DFT-LDA predicts that tetragonal Ir4ZnGa3 (No. 123) has a density of states N(E) averaged over approximately EF ± 0.2 eV of 0.183 states/eV per atom.

BEEF-vdW predicts that TaCoRu (P63/mmc) has a density of states N(E) averaged over approximately EF ± 0.2 eV of 0.699 states/eV per atom.

GGA-PBEsol gives tetragonal Ti2NiZn5 (No. 139) ((110) biaxial strain, ε = -0.5%) a density of states N(E) averaged over approximately EF ± 0.2 eV of 0.681 states/eV per atom, a strain energy of 0.235 meV/atom and an average in-plane normal stress (+ tensile, − compressive) of -0.581 GPa.

r²SCAN+SOC predicts that HfNbF6 (Fm-3m) (remark: doubtful: a missing or small moment may come from starting with too little spin, or none) has a density of states N(E) averaged over approximately EF ± 0.2 eV of 1.272 states/eV per atom.

HSE gives monoclinic Co2Pt2Cu3 (No. 12) ((001) in-plane biaxial strain of +1.5%, no out-of-plane cell relaxation) a density of states N(E) averaged over approximately EF ± 0.2 eV of 0.299 states/eV per atom, an electron spin polarization in an energy window around EF of -23.92 % and a maximum spin magnetic moment on a single atom of 2.372 μB.

r²SCAN+SOC gives hexagonal CdScAu (No. 189) (with the lattice vectors of MgScAu) a density of states N(E) averaged over approximately EF ± 0.2 eV of 0.702 states/eV per atom.

optB88-vdW predicts that hexagonal gallium arsenide (No. 194) (with the lattice vectors of AlAs) has a density of states N(E) averaged over approximately EF ± 0.2 eV of 0.398 states/eV per atom and a mean magnitude of the group velocity on the Fermi surface of 8.396 10⁵ m/s.

GGA-PBEsol predicts that orthorhombic Sc3Pd (No. 63) has a density of states N(E) averaged over approximately EF ± 0.2 eV of 1.440 states/eV per atom.

DFT-LDA gives Ti2Cu3Ag3 (Pmm2) (+2.4% biaxial strain in the (001) plane, other dimensions held) a density of states N(E) averaged over approximately EF ± 0.2 eV of 0.758 states/eV per atom.

GGA-PBEsol predicts that IrNiCuAl2 (P3m1) (at 3 GPa) has a density of states N(E) averaged over approximately EF ± 0.2 eV of 0.443 states/eV per atom.

GGA-PBEsol gives orthorhombic Mn7Ni (No. 47) (remark: doubtful) a density of states N(E) averaged over approximately EF ± 0.2 eV of 1.252 states/eV per atom, an electron spin polarization in an energy window around EF of 16.37 % and a maximum spin magnetic moment on a single atom of 1.598 μB.

PBEsol+SOC gives tetragonal KMn4As3 (No. 123) a density of states N(E) averaged over approximately EF ± 0.2 eV of 0.907 states/eV per atom, a maximum spin magnetic moment on a single atom of 3.484 μB and a max. abs. orbital moment on a single atom of 0.029 μB.

GGA-PBEsol gives tetragonal ordered W0.5Mo0.5Ge0.5Si1.5 (No. 99) ((001) biaxial strain, ε = +2.25%) a density of states N(E) averaged over approximately EF ± 0.2 eV of 0.101 states/eV per atom, a strain energy of 20.18 meV/atom and an average in-plane normal stress (+ tensile, − compressive) of 10.12 GPa.

WC gives V5Pd (C2/m) (-0.75% biaxial strain in the (001) plane) a density of states N(E) averaged over approximately EF ± 0.2 eV of 0.924 states/eV per atom.

GGA-PBEsol predicts that cubic V3Cr5 (No. 229) has a density of states N(E) averaged over approximately EF ± 0.2 eV of 0.615 states/eV per atom.

GGA-PBEsol predicts that Mo4TaN4 (I4/m) has a density of states N(E) averaged over approximately EF ± 0.2 eV of 0.348 states/eV per atom.

r²SCAN gives IrCo (I41/amd) a density of states N(E) averaged over approximately EF ± 0.2 eV of 1.041 states/eV per atom, a mean magnitude of the group velocity on the Fermi surface of 3.697 10⁵ m/s, an electron spin polarization in an energy window around EF of -29.86 % and a maximum spin magnetic moment on a single atom of 1.808 μB.

optB88-vdW gives tetragonal SrIrGe3 (No. 107) (uniaxial strain ∥ [110]: +0.75%) a density of states N(E) averaged over approximately EF ± 0.2 eV of 0.335 states/eV per atom.

r²SCAN predicts that hexagonal VNi3 (No. 194) (with the lattice vectors of VCu3) has a density of states N(E) averaged over approximately EF ± 0.2 eV of 0.976 states/eV per atom and a maximum spin magnetic moment on a single atom of 1.100 μB.

HSE predicts that tetragonal bromine (No. 139) has a density of states N(E) averaged over approximately EF ± 0.2 eV of 0.368 states/eV per atom and a mean magnitude of the group velocity on the Fermi surface of 14.81 10⁵ m/s.

GGA-PBEsol gives Nb4W5 (I4/mmm) (+3.6% uniaxial strain along [110], other dimensions held) a density of states N(E) averaged over approximately EF ± 0.2 eV of 0.593 states/eV per atom, a strain energy of 22.70 meV/atom and a tension-positive uniaxial stress of 11.76 GPa.

r²SCAN gives SrAg2Si2 (I4/mmm) (+2% biaxial strain in the (001) plane, other dimensions held) a density of states N(E) averaged over approximately EF ± 0.2 eV of 0.306 states/eV per atom, a strain energy of 7.863 meV/atom and an average in-plane normal stress (+ tensile, − compressive) of 3.041 GPa.

HSE gives tetragonal LiZrPdIn (No. 129) (with the lattice vectors of LiZrNiIn) a density of states N(E) averaged over approximately EF ± 0.2 eV of 0.376 states/eV per atom.

DFT-LDA predicts that a sheet of NbSnSe4 (+1% biaxial strain in its plane) has a density of states N(E) averaged over approximately EF ± 0.2 eV of 0.513 states/eV per atom.

DFT-LDA gives hexagonal ordered ScP0.5As0.5 (No. 194) a density of states N(E) averaged over approximately EF ± 0.2 eV of 0.174 states/eV per atom.

PBEsol+SOC gives hexagonal plutonium trifluoride (No. 176) (remark: doubtful) a density of states N(E) averaged over approximately EF ± 0.2 eV of 1.906 states/eV per atom.

AM05 predicts that CrB-type niobium monoboride (No. 63) ((001) biaxial strain, ε = +0.75%) has a density of states N(E) averaged over approximately EF ± 0.2 eV of 0.252 states/eV per atom and a mean magnitude of the group velocity on the Fermi surface of 5.780 10⁵ m/s.

r²SCAN predicts that CuPt (Pmma) has a density of states N(E) averaged over approximately EF ± 0.2 eV of 0.731 states/eV per atom.

HSE gives orthorhombic Pt6Ag2Zn (No. 69) ((001) biaxial strain, ε = +1.2%) a density of states N(E) averaged over approximately EF ± 0.2 eV of 0.542 states/eV per atom, a strain energy of 3.573 meV/atom and an average in-plane normal stress (+ tensile, − compressive) of 2.841 GPa.

TM gives orthorhombic NbNi (No. 51) a density of states N(E) averaged over approximately EF ± 0.2 eV of 1.115 states/eV per atom and a mean magnitude of the group velocity on the Fermi surface of 2.919 10⁵ m/s.

BEEF-vdW predicts that monoclinic Mo4N3 (No. 12) has a density of states N(E) averaged over approximately EF ± 0.2 eV of 0.389 states/eV per atom.

r²SCAN gives orthorhombic W2Co3PtNi2 (No. 25) (uniaxial strain ∥ [001]: -0.75%) a density of states N(E) averaged over approximately EF ± 0.2 eV of 0.731 states/eV per atom, a strain energy of 0.609 meV/atom and a tension-positive uniaxial stress of -2.018 GPa.